{"formula": "A15 PtV₃", "sg": "Pm-3n", "case": "Ga(Pt) defect, 1 in 8", "xc": "rev-vdW-DF2", "remark": "doubtful: it includes the strain energy of another functional's geometry", "substitution energy E_sub [eV]": 0.71}
{"formula": "C3NH5Br", "case": "I substituting for Br in a sheet, 25% I", "xc": "GGA-PBEsol", "remark": "doubtful: the cell isn't fully relaxed", "valence band maximum below the vacuum level [eV]": 6.54}
{"formula": "Chevrel phase CaMo₆Se₈", "case": "I(Se) defect (next to 1 Ca and 3 Mo), 1 in 16", "xc": "GGA-PBEsol", "substitution energy E_sub [eV]": 0.69}
{"formula": "(110)-oriented SbU surface", "sg": "Fm-3m", "case": "8.6 Å film", "xc": "GGA-PBEsol", "average DOS within approximately ±0.2 eV of the Fermi level [states/eV per atom]": 3.494, "spin polarisation of the electronic states near the Fermi level [%]": 86.48, "maximum site-projected spin moment [μB]": 2.523}